First-principles data

crystal & symmetry & case & method & remark & result \\
\hline
Au5Hf3 & No. 123 & - & PBEsol & - & density of states N(E) averaged over approximately EF ± 0.2 eV 0.535 states/eV per atom \\
AlMnPt2 & No. 65 & +2% biaxial strain in the (010) plane & WC & not the ground state & density of states N(E) averaged over approximately EF ± 0.2 eV 0.442 states/eV per atom; ⟨vF⟩ 4.851 10⁵ m/s; spin polarization near EF -4.67 %; maximum spin magnetic moment on a single atom 3.753 μ_B \\
CoNb2 & No. 164 & - & WC & - & density of states N(E) averaged over approximately EF ± 0.2 eV 0.877 states/eV per atom; spin polarization near EF 33.78 %; maximum spin magnetic moment on a single atom 0.987 μ_B; E_MCA (positive: easy axis, negative: easy plane) 0.021 meV per atom; magneto-crystalline anisotropy energy (MAE) per volume (positive values favour an easy axis) 0.227 MJ/m³; orbital magnetic moment of the most magnetic element 0.058 μ_B \\
Co3GeMn2 & No. 164 & - & SCAN & - & density of states N(E) averaged over approximately EF ± 0.2 eV 0.366 states/eV per atom; spin polarization near EF 78.90 %; maximum spin magnetic moment on a single atom 3.126 μ_B \\
BaIrO2 & No. 63 & +1% biaxial strain in the (010) plane & PBEsol & - & density of states N(E) averaged over approximately EF ± 0.2 eV 0.401 states/eV per atom; strain energy 1.625 meV per atom; half-trace of the in-plane stress tensor (compression negative) 1.655 GPa \\
Hf5Pb & No. 65 & - & rev-vdW-DF2 & - & density of states N(E) averaged over approximately EF ± 0.2 eV 0.861 states/eV per atom \\
cubic Laves phase Al2Pu & - & - & PBEsol+SOC & not the ground state & density of states N(E) averaged over approximately EF ± 0.2 eV 1.910 states/eV per atom; maximum spin magnetic moment on a single atom 4.756 μ_B; maximum on-site orbital magnetic moment (absolute value) 2.179 μ_B \\
TaMo7 & P4/mmm & - & TPSS & - & density of states N(E) averaged over approximately EF ± 0.2 eV 0.526 states/eV per atom \\
HfMo5 & No. 65 & on the lattice of TiMo5 & GAM & - & density of states N(E) averaged over approximately EF ± 0.2 eV 0.449 states/eV per atom \\
Co2Si2Y & No. 139 & at 20 GPa & OFR2 & - & density of states N(E) averaged over approximately EF ± 0.2 eV 0.455 states/eV per atom \\
C3Hf2Ti2 & No. 12 & - & WC & - & density of states N(E) averaged over approximately EF ± 0.2 eV 0.384 states/eV per atom \\
ordered HfTe0.5Se0.5 & No. 187 & - & r²SCAN & - & density of states N(E) averaged over approximately EF ± 0.2 eV 0.296 states/eV per atom; ⟨vF⟩ 4.390 10⁵ m/s \\